Computed values

one-shot HSE06 on r²SCAN+rVV10 orbitals and geometries gives an isolated GaN(100) slab of 8 cation planes built from the B1 (Fm-3m) phase (2×2 cell, with 3 H2O taken up on each face per 36 Å² cell) (remark: not checked against measurements) an energy of the crystal that it was cut from relative to the bulk wurtzite (P63mc) phase of 971.7 meV per cation.